formula & space group & experiment & method & remark & calculated energy gap [eV] \\
\hline
K2SbF5 & Cmcm & - & r2SCAN meta-GGA & - & 5.29 \\
Cs2CaH4 & I4/mmm & - & r2SCAN+rVV10 & - & 3.36 \\
CrO3 & Ama2 & band gap 2.0 eV & r2SCAN meta-GGA & - & 2.39 \\
Tl3AsSe4 & I-43m & - & HSE06 hybrid DFT & - & 1.37 \\
spinel CdRh2O4 & - & - & HSE06 hybrid DFT & - & 2.75 \\
In2Ga2Sn5S16 & P-3m1 & - & HSE06+D3 & - & 0.44 \\
kieserite-type MgSeO4·H2O & C2/c & - & DD-r2SCANH with spin-orbit coupling & - & 8.44 \\
Gd3Y2Pt2Sb & I-42m & - & r2SCAN meta-GGA & - & 0.00 \\
Hg4Se3S5O28 & P1 & - & HSE06+D3 & - & 3.94 \\
SrAu2 & Imma & - & DFT (PBE) & - & 0.00 \\
PbZrO3 & Pbam & - & HSE06 hybrid DFT & - & 3.85 \\
YO(OH) & P21/m & - & r2SCAN+rVV10 & - & 4.72 \\
ordered Cs0.5Na1.5O & C2/m & - & HSE06 hybrid DFT & - & 2.70 \\
PaN2 & Fm-3m & - & r2SCAN+rVV10 & - & 0.00 \\
NbMoO4Cl3 & P1 & - & r2SCAN+D4 & - & 2.34 \\
YAlO3 & R-3c & - & DD-r2SCANH with spin-orbit coupling & - & 7.97 \\
RbTaWO6 & Imma & RbTaWO6 (Fd-3m): band gap 3.8 eV (powder) & r2SCAN meta-GGA & - & 3.26 \\
NdIr3B2 & P6/mmm & - & DFT (PBEsol) & 4f levels left out & 0.00 \\
Cs2LiSbCl6 & Fm-3m & - & r2SCAN+rVV10 & - & 3.23 \\
Mg3NF3 & Pm-3m & - & r2SCAN meta-GGA & - & 4.47 \\
NaLuO2 & R-3m & - & HSE06 hybrid DFT & - & 5.59 \\
HfNI & P4/nmm & - & DD-r2SCANH with spin-orbit coupling & - & 2.92 \\
ReRh2Ir & I4/mmm & - & r2SCAN meta-GGA & - & 0.00 \\
EuSi2S2 & P-3m1 & - & r2SCAN meta-GGA & - & 0.00 \\